When an O atom (bonded to 1 In, 1 Ga and 1 Zn; 3.26 Å from the defect) at an O vacancy holding two H (charge +2; as one H on metal and a hydroxyl; the missing O was bonded to 1 In, 1 Ga and 1 Zn; nearest metals Ga at 2.1 Å, Zn at 2.2 Å, In at 2.7 Å, Ga at 2.8 Å and Zn at 3.1 Å) in amorphous mixed oxide of indium, gallium and zinc in the atomic proportions 1:4:1 is calculated with r2SCAN meta-GGA (remark: not checked against measurements; a learned potential made the glass; without the cell's charged background, about 0.2 eV higher per unit of positive charge; with the core hole its sign may differ), the O 1s BE shift (initial state only) vs. mean O BE of the defect-free film is -0.17 eV and the initial-state contribution to the O 1s binding energy shift, referenced to the same atom with no defect present is 0.10 eV.
When an O atom (bonded to 1 In, 1 Ga and 1 Zn; 2.18 Å from the defect) at interstitial H (charge +1; as a hydroxyl; nearest metals Zn at 2.5 Å, In at 2.7 Å, Zn at 2.7 Å, In at 2.8 Å and Ga at 3.1 Å) in amorphous mixed oxide of indium, gallium and zinc in the atomic proportions 2:3:1 is calculated with r2SCAN meta-GGA (remark: not checked against measurements; a learned potential made the glass; includes a lasting rearrangement of the glass; without the cell's charged background, about 0.2 eV higher per unit of positive charge; with the core hole its sign may differ), the O 1s BE shift (initial state only) vs. mean O BE of the defect-free film is -0.08 eV and the initial-state contribution to the O 1s binding energy shift, referenced to the same atom with no defect present is 0.15 eV.